Computed values

| Formula | Case | Method | Nearest-neighbour distance dNN of Na (neighbour: O), charge +2 [Å] | Na displacement from the ideal lattice site, charge state +2 [Å] | Nearest-neighbour distance dNN of Na (neighbour: O), charge 0 [Å] | Na displacement from the ideal lattice site, charge state 0 [Å] | Nearest-neighbour distance dNN of Na (neighbour: O), charge -1 [Å] | Na displacement from the ideal lattice site, charge state -1 [Å] |
|---|---|---|---|---|---|---|---|---|
| C-type Sc2O3 | Na on Sc's site, on the 8a site with 6 O neighbours at a mean 2.12 Å | DD-RSH-CAM | 2.14 | 0.72 | 2.30 | 0.05 | 2.27 | 0.10 |